DFT results

[r²SCAN with HSE06 band edges] Cu2S3SeSnZn [P1], S-site N (N_{S}), crystallographic site 1a located at 0.11, 0.65, 0.74 (remark: further charges may be stable): number of unpaired spins in charge state 0 = 1, number of unpaired spins in charge state -1 = 0.00
[r²SCAN with HSE06 band edges] Zn5Se4S [R3m], interstitial Se: number of unpaired spins in charge state +1 = 1, number of unpaired spins in charge state 0 = 0.00
[r²SCAN with HSE06 band edges] Ba2C6MgN6O6 [R-3], N vacancy (V_{N}) (remark: further charges may be stable): number of unpaired spins in charge state +1 = 0.00, number of unpaired spins in charge state 0 = 1, number of unpaired spins in charge state -1 = 0.00
[r²SCAN with HSE06 band edges] CuGaMg2S4 [I-42m], Ga on the Mg site (Ga_{Mg}): number of unpaired spins in charge state +1 = 0.00, number of unpaired spins in charge state 0 = 1, number of unpaired spins in charge state -1 = 0.00
[r²SCAN with HSE06 band edges] rhombohedral BaO3Ti, Ba-site Cu (Cu_{Ba}): number of unpaired spins in charge state +1 = 0.00, number of unpaired spins in charge state 0 = 1, number of unpaired spins in charge state -1 = 0.00
[r²SCAN with HSE06 band edges] HfZrO4 [Cmmm], F on O's site, site 4g at 0.3 0 0 (remark: further charges may be stable): number of unpaired spins in charge state +1 = 0.00, number of unpaired spins in charge state 0 = 1
[r²SCAN+rVV10 with HSE06 band edges] Ag2InAlSe4 [I-4], Cr on In's site: number of unpaired spins in charge state +1 = 2, number of unpaired spins in charge state 0 = 3, number of unpaired spins in charge state -1 = 4
[r²SCAN+rVV10 with HSE06 band edges] Ge4SSe3 [P-1], Ge-site Zr (Zr_{Ge}), Wyck. 2i, x/a = 0.24, y/b = 0.62, z/c = 0.62 (remark: further charges may be stable): number of unpaired spins in charge state +2 = 0.00, number of unpaired spins in charge state +1 = 1
[r²SCAN+rVV10 with HSE06 band edges] GeMgTe2 [R-3m], Mg-site vanadium: number of unpaired spins in charge state +1 = 2, number of unpaired spins in charge state 0 = 3
[r²SCAN+rVV10 with HSE06 band edges] In2Se4Sr [Fddd], Sr vacancy (V_{Sr}), 8b site (0.12, 0.12, 0.62): number of unpaired spins in charge state +2 = 0.00, number of unpaired spins in charge state 0 = 0.00, number of unpaired spins in charge state -1 = 1, number of unpaired spins in charge state -2 = 0.00
[r²SCAN+rVV10 with HSE06 band edges] CdMgTe2 [R3m], Cd vacancy (V_{Cd}) (remark: further charges may be stable): number of unpaired spins in charge state +2 = 0.00, number of unpaired spins in charge state -1 = 1, number of unpaired spins in charge state -2 = 0.00
[r²SCAN with HSE06 band edges] beta-N4Si3 [P6_3/m], Si vacancy (V_{Si}): number of unpaired spins in charge state -3 = 1, number of unpaired spins in charge state -4 = 0.00
[r²SCAN with HSE06 band edges] CaHfS3 [Pnma], Ca on Hf's site (remark: further charges may be stable): number of unpaired spins in charge state 0 = 0.00, number of unpaired spins in charge state -1 = 1, number of unpaired spins in charge state -2 = 0.00
[r²SCAN with HSE06 band edges] Au2BaO8Sr4 [I4/mmm], Ba vacancy (V_{Ba}) (remark: further charges may be stable): number of unpaired spins in charge state -1 = 1, number of unpaired spins in charge state -2 = 0.00
[r²SCAN+rVV10 with HSE06 band edges] S3SeSi2 [Cm], S vacancy (V_{S}), crystallographic site 2a located at 0.89, 0, 0.1: number of unpaired spins in charge state 0 = 0.00, number of unpaired spins in charge state -1 = 1
[r²SCAN with HSE06 band edges] In2MoO6 [P4_2/mnm], In vacancy (V_{In}): number of unpaired spins in charge state +2 = 1, number of unpaired spins in charge state +1 = 0.00, number of unpaired spins in charge state 0 = 1, number of unpaired spins in charge state -1 = 0.00, number of unpaired spins in charge state -3 = 0.00
[r²SCAN with HSE06 band edges] Al2As2Ga2O9 [Pbam], As-site Ge (Ge_{As}): number of unpaired spins in charge state +1 = 0.00, number of unpaired spins in charge state 0 = 1, number of unpaired spins in charge state -1 = 0.00
[r²SCAN with HSE06 band edges] CuAu-ordered AsGa2P, P on the Ga site (P_{Ga}): number of unpaired spins in charge state +2 = 0.00, number of unpaired spins in charge state +1 = 1, number of unpaired spins in charge state 0 = 0.00, number of unpaired spins in charge state -1 = 1
[r²SCAN with HSE06 band edges] O9Sc2Se3 [P6_3/m], O-site S (S_{O}), Wyck. 12i, x/a = 0.17, y/b = 0.75, z/c = 0.58 (remark: further charges may be stable): number of unpaired spins in charge state +4 = 0.00, number of unpaired spins in charge state +3 = 1, number of unpaired spins in charge state +2 = 0.00, number of unpaired spins in charge state 0 = 0.00, number of unpaired spins in charge state -2 = 0.00
[r²SCAN with HSE06 band edges] BaF10Zr2 [C2/c], F vacancy (V_{F}), frac. coords [0.15, 0.21, 0.07], Wyckoff symbol 8f: number of unpaired spins in charge state +1 = 0.00, number of unpaired spins in charge state 0 = 1, number of unpaired spins in charge state -1 = 0.00
[r²SCAN with HSE06 band edges] Ba2LaO6Ta [C2/m], Ta-site Cr (Cr_{Ta}): number of unpaired spins in charge state +1 = 0.00, number of unpaired spins in charge state 0 = 1, number of unpaired spins in charge state -1 = 2, number of unpaired spins in charge state -2 = 3
[r²SCAN with HSE06 band edges] BaLa2O4 [Pnma], interstitial La (La_{i}) (remark: further charges may be stable): number of unpaired spins in charge state +3 = 0.00, number of unpaired spins in charge state +2 = 1
[r²SCAN with HSE06 band edges] orthorhombic-I HfO2 [Pbca], interstitial Hf (remark: further charges may be stable): number of unpaired spins in charge state +5 = 1, number of unpaired spins in charge state +4 = 0.00, number of unpaired spins in charge state +3 = 1, number of unpaired spins in charge state +1 = 1, number of unpaired spins in charge state 0 = 0.00
[r²SCAN with HSE06 band edges] Bi4V2O11 [Cm, monoclinic], cerium on the bismuth site, site 4b at 0 0.16 0 (remark: The perfect crystal gains by a distortion that a defect or a carrier set off in another calculation, so it is probably unstable at 0 K, and these numbers are for the undistorted form): number of unpaired spins in charge state +1 = 0.00, number of unpaired spins in charge state 0 = 1, number of unpaired spins in charge state -1 = 2